{"compound": "TiNi₃Si₈", "space_group": "C2/m", "method": "PBEsol", "D(E) averaged from about 0.4 eV below to about 0.4 eV above EF [states/eV per atom]": 0.396}
{"compound": "Sc3PdO", "space_group": "Cmcm", "method": "r2SCAN+rVV10", "D(E) averaged from about 0.4 eV below to about 0.4 eV above EF [states/eV per atom]": 0.749}
{"compound": "WPt₆Au", "space_group": "P4/mmm", "system": "Pd-for-Au substitution (Pd_Au), substituted fraction x = 1/4", "method": "MS-B86bl", "remark": "doubtful: it includes the strain energy of another functional's geometry", "energy of substitution [eV]": -0.30}
{"compound": "NaLiTe", "space_group": "P-62m", "method": "PBEsol", "computed max. energy gap near EF [eV]": 2.219, "computed HOMO-LUMO gap [eV]": 2.219}
{"compound": "perovskite RbCuF₃(100) surface", "space_group": "I4/mcm", "system": "thickness t = 5.9 Å", "method": "PBEsol+DMFT", "maximum long-time d-shell magnetic moment in the paramagnetic phase [μ_B]": 0.945, "largest unscreened (instantaneous) d-shell local moment [μ_B]": 0.978}
{"compound": "In₄GaAlN₆", "space_group": "P3", "system": "neutral In vacancy defect (Vac_In) (site 1 of 2), 36-atom supercell, referenced to the pure elements", "method": "HSE06", "remark": "doubtful: it includes the strain energy of another functional's geometry", "E_form [eV]": 6.43}
{"compound": "Li₃Zn₅Ag₆", "space_group": "Amm2", "method": "PBEsol", "remark": "doubtful: it relaxed to a cell whose proportions differ from the given one's by over 8%", "computed energy band gap [eV]": 0.00}
{"compound": "Co₂NiB", "space_group": "C2", "system": "Cu-for-Ni substitution (Cu_Ni), substituted fraction x = 1/8", "method": "PBEsol", "a [Å]": 11.83, "b [Å]": 4.099, "c-axis lattice parameter [Å]": 8.368, "mean dopant-site bond length (CN = 13) [Å]": 2.409, "volume change per atom [%]": 0.315}
{"compound": "Li2Sc2TiRu3O12", "space_group": "P1", "method": "SevenNet-l3i5 (machine-learned potential)", "average volume per atom [Å³ per atom]": 10.4}
{"compound": "CdZn₄S₂Te₃", "space_group": "Cm", "method": "r2SCAN+D3(BJ)-ATM", "E_form [eV/atom]": -0.69}
{"compound": "W₂ReMo₂S₆Se₄", "space_group": "Cm", "method": "r2SCAN+D3(BJ)", "D(E) averaged from about 0.4 eV below to about 0.4 eV above EF [states/eV per atom]": 0.344, "W₂Mo₃S₆Se₄–W₂Re₃S₆Se₄ mixing energy (Cm endmembers as reference) [meV per atom]": 20.54}
{"compound": "ZrTa₃C₄", "space_group": "Pmmm", "system": "Ti-for-Zr substitution (Ti_Zr), substituted fraction x = 1/4", "method": "PBEsol", "energy of substitution [eV]": -0.10}
{"compound": "BaNb₆ZnO₉", "space_group": "Pmm2", "system": "intermediate defect pair", "method": "PET-OMAD-S (machine-learned potential)", "E(pair) − E(isolated defects) [eV]": 0.141}
{"compound": "RbSrCl₂Br", "space_group": "P4/mbm", "method": "PBEsol", "lowest optical phonon frequency at Γ (imaginary shown as negative) [cm^-1]": 22.89, "mean electronic dielectric constant ε∞": 2.719, "orientationally averaged refractive index in the long-wavelength limit": 1.649, "double refraction (ne − no)": 0.030}
{"compound": "tetragonal SnO", "system": "Sb-for-Sn substitution (Sb_Sn), doped with 25% antimony", "method": "r2SCAN+rVV10", "D(E) averaged from about 0.4 eV below to about 0.4 eV above EF [states/eV per atom]": 0.204}
{"compound": "GdVO₄", "system": "(100)-oriented film, ~7 Å thick, outermost O replaced by Se", "method": "PBEsol", "magnetic moment [μ_B/atom]": 1.17}
{"compound": "Cu₂HfS₃", "space_group": "P2₁/m", "method": "PBEsol", "directional harmonic mean hole mass ⟨1/mh*⟩⁻¹ [mₑ]": 0.463, "Hill-averaged shear modulus GH [GPa]": 28.64, "modulus of elasticity (Hill average) [GPa]": 73.92, "Poisson's ratio (Voigt–Reuss–Hill average)": 0.291, "speed of sound (longitudinal, polycrystalline) [km s⁻¹]": 3.996}
{"compound": "ScGe₂BiTe₅", "space_group": "R3m", "system": "Al-for-Ge substitution (Al_Ge) (site 1 of 2), doped with 25% aluminum", "method": "MS-PBEl", "D(E) averaged from about 0.4 eV below to about 0.4 eV above EF [states/eV per atom]": 0.309}
{"compound": "Hf3Zr3In", "space_group": "P63/m", "method": "HSE06", "D(E) averaged from about 0.4 eV below to about 0.4 eV above EF [states/eV per atom]": 0.696}
{"compound": "K2LiBP2", "space_group": "C2/m", "method": "MACE-MPA-0 (machine-learned potential)", "θD from elastic constants [K]": 300.5}
{"compound": "In₂GaPSb₂", "space_group": "I-4m2", "system": "neutral Ga vacancy defect (Vac_Ga), 30-atom supercell, referenced to the pure elements", "method": "HSE06", "remark": "doubtful: it includes the strain energy of another functional's geometry", "E_form [eV]": 3.05}
{"compound": "Fe7Al4Ge6", "space_group": "Im-3m", "system": "Hg substituting for Al, 1 in 8", "method": "AM05", "D(E) averaged from about 0.4 eV below to about 0.4 eV above EF [states/eV per atom]": 0.635, "near-EF spin polarization [%]": -61.67, "cell spin magnetic moment [μ_B]": 17.79, "maximum local spin moment [μ_B]": 1.682}
{"compound": "ordered Cd₀.₇₅Hg₀.₂₅S", "space_group": "Amm2", "method": "MS2", "average volume per atom [Å³ per atom]": 25.6}
{"compound": "Ni₃Pt₅Si₈Ge₈", "space_group": "I4/mmm", "method": "HSE06", "remark": "doubtful: it includes the strain energy of another functional's geometry", "NiSiGe–PtSiGe mixing energy (P4/mmm endmembers as reference) [meV per atom]": 16.01}